Crystal  Method  VBO (AlAs − CaAgP) [eV]  CBO (AlAs − CaAgP) [eV]
cubic AlAs(111)A/hexagonal CaAgP(10-10) heterojunction  r²SCAN+rVV10 with HSE06 band edges  -1.06  0.78